Formula & Symmetry & System & Theory & r2SCAN molecular adsorption energy of H$_2$ [eV] \\
\hline
(310) Dy$_2$O$_6$S surface & C2/c & - & DFT-r2SCAN & -0.17 \\
(001) Nb$_2$RaO$_6$ surface & P2$_1$/c & - & DFT-r2SCAN & -0.09 \\
(001) Hf$_4$MgN$_5$ surface & I4/m & - & DFT-r2SCAN & -0.11 \\
(100) BeZn$_4$S$_5$ surface & I-4m2 & - & DFT-r2SCAN & -0.07 \\
(001) Nb$_3$Ti$_5$ surface & Pmm2 & - & DFT-r2SCAN & -0.26 \\
(001) CsAsSe$_3$ surface & P2$_1$ & - & DFT-r2SCAN & -0.06 \\
(201) TaSc$_3$N$_4$ surface & Cmmm & - & DFT-r2SCAN & -0.10 \\
(211) Th3P4-type Nd$_3$Se$_4$ surface & - & - & DFT-r2SCAN & -0.16 \\
LaCu5Sn & P63/mmc & (10-10) surface & DFT-r2SCAN & -0.12 \\
(001) Cu$_9$SrSi$_4$ surface & I4/mcm & - & DFT-r2SCAN & -0.08 \\
Sc2W3O12 & Pbcn & (100) surface & DFT-r2SCAN & -0.15 \\
(103) Ti$_2$ScN$_2$ surface & Immm & - & DFT-r2SCAN & -0.14 \\
BaZnGe & P63/mmc & (0001) surface & DFT-r2SCAN & -0.09 \\
Sc5Ti3N8 & R-3m & (01-12) surface & DFT-r2SCAN & -0.10 \\
(112) Zn$_2$Mg$_6$La surface & P4/mmm & - & DFT-r2SCAN & -0.15 \\
(001) Nb$_2$Ti$_2$SrO$_6$ surface & P4/mmm & - & DFT-r2SCAN & -0.10 \\